Computed values

## ruthenium (Ru) (No. 194), hop of a single Mg impurity into an adjacent Ru vacancy, 2.7 Å hop along (1, 1, 0) in fractional coordinates
PBEsol results
remark: not checked against measurements
migration barrier: 0.78 eV

## gold (Au) (No. 225), hop of a single Ti impurity into an adjacent Au vacancy, 2.92 Å hop along (0, 0.5, 0.5) in fractional coordinates
PBEsol results
remark: not checked against measurements; sensitive to the k-points; not relaxed in its magnetic state
migration barrier: 1.05 eV